With TASK, we obtain for D019 SnTi₃ (+2% biaxial strain in (0001), no Poisson relaxation) (remark: doubtful: the average over energy may be far from the value at the Fermi level itself, and can even change the other way) an electronic DOS in a window of about ±0.2 eV centered on the Fermi energy of 1.004 states/eV per atom.